DFT results

1. ordered Cd0.5Zn0.5Te in I-42d: DFT (PBEsol) formation energy -0.39 eV per atom
2. Ca4Ag in I4/m: DFT (PBEsol) formation energy -0.11 eV per atom